V₂Ru₃Fe₃ in R3m / optPBE-vdW / DOS near E_F (about ±0.4 eV) 0.886 states/eV per atom / degree of spin polarisation around E_F -11.04 % / max. atomic spin moment m_s 2.822 μ_B
Sr₃GaO in Pm-3m / HSE06 hybrid DFT / mean atomic volume 27 Å3/atom
Fe₂PtPdNi₂ in P4/mmm / HSE06 hybrid DFT (remark: doubtful: the cells may be in different spin or electronic states, so their differences needn't come from the stated change) / net magnetic moment μ 1.5 Bohr magnetons per atom
TaNi2Cu in Pmmn / vdW-DF3-opt2 / DOS near E_F (about ±0.4 eV) 0.576 states/eV per atom
aluminum diboride (AlB₂) in P6/mmm, O replacing B (O_{B}), 1 in 36 / BEEF-vdW (remark: doubtful: it includes the strain energy of another functional's geometry) / ΔE_sub 0.0 eV
iron arsenide (FeAs), thin (001)-oriented layer, about 9 Å thick / r2SCAN meta-GGA (remark: not the ground state; doubtful) / workfunction 4.9 eV
Ir₇Cu in Fm-3m, Li replacing Cu (Li_{Cu}), 1 in 4 / GGA-PBEsol / ΔE_sub -1.2 eV
TaNbSi3C5 in P3m1 / r²SCAN+SOC / DOS near E_F (about ±0.4 eV) 0.305 states/eV per atom
B2 rhodium aluminide in Pm-3m, Ru replacing Al (Ru_{Al}), 12.5% Ru / r2SCAN meta-GGA (remark: doubtful) / net spin magnetisation per cell 3.75 μ_B
TiMoS2Te2 in P-6m2, W substituting for Mo, 1 in 4 / GGA-PBEsol / DOS near E_F (about ±0.4 eV) 0.588 states/eV per atom / degree of spin polarisation around E_F 4.74 % / net spin magnetisation per cell 0.429 μ_B / max. atomic spin moment m_s 0.131 μ_B
TaNb₃Pd₈ in Immm / PET-OMAD-S (machine-learned potential) (remark: doubtful: the cell and its end members may not have kept one structure) / E_mix (ref. TaPd₂ and NbPd₂, both I4/mmm) -0.724 meV per atom
YNp₃H₈ in Pm-3m / GGA-PBEsol / computed bandgap energy 0.0 eV
Ga₄PAs₂Sb in Amm2, neutral Sb vacancy (V_{Sb}), 32-atom cell, from the pure elements / DFT-LDA (remark: doubtful: it includes the strain energy of another functional's geometry) / defect formation energy 2.4 eV
Hf₂ZrTaS₈ in P2/m, neutral antisite Zr on the Hf sublattice (Zr_{Hf}) (site 1 of 2), 24-atom cell, from the pure elements / GAM (remark: doubtful: it includes the strain energy of another functional's geometry) / defect formation energy 0.1 eV
Pt₃GaO₈ in R-3m, Hg replacing Ga (Hg_{Ga}), 1 in 4 / r²SCAN+D3(BJ) / DOS near E_F (about ±0.4 eV) 0.558 states/eV per atom
CrIr₃(111) in Pm-3m, 6.5 Å film / r²SCAN+SOC (remark: doubtful) / net magnetic moment μ 0.5 Bohr magnetons per atom
Ca3NiMnO6 in R-3c / HSE06 hybrid DFT (remark: not the ground state) / strong optical absorption onset E_onset at 10 μm⁻¹ 4.889 eV / reflectivity at 589 nm 12.15 % / index of refraction n for 589 nm light 2.070 / Im(ñ) at 589 nm 0.000 / index of refraction n for 193 nm light 2.126 / Im(ñ) at 193 nm 0.799
arsenic(III) selenide (As₂Se₃) in C2/m, Pd replacing As (Pd_{As}) (6-fold site), 1 in 12 / GGA-PBEsol (remark: doubtful: it includes the strain energy of another functional's geometry) / ΔE_sub 0.1 eV
LaPtRhGe₂(100) in P4/nmm, 8.5 Å film / GGA-PBEsol / DOS near E_F (about ±0.2 eV) 0.651 states/eV per atom
Hf₄NbZn₅ in P4/mmm, neutral antisite Nb on the Zn sublattice (Nb_{Zn}) (site 2 of 3), 40-atom cell / r2SCAN meta-GGA / mean outward displacement of first-shell atoms from the defect site 0.015 Å / largest host-atom relaxation distance 0.081 Å
Sc₂Zr₂O₇(010) in C2/m, 13.3 Å film / SevenNet-0 (machine-learned potential) / surface energy γ 0.9 J m-2
AgZnGaS₃(010) in Cm, 7.6 Å film / HISS / computed bandgap energy 3.6 eV
Nb₄V₃MoCr₁₆ in P-43m / PET-OMat-S (machine-learned potential) / K_0 213 GPa
ScPt₉Sn₂ in P4/mmm, neutral antisite Sc on the Sn sublattice (Sc_{Sn}), 24-atom cell, from the pure elements / HSE06 hybrid DFT (remark: doubtful: it includes the strain energy of another functional's geometry) / defect formation energy -2.6 eV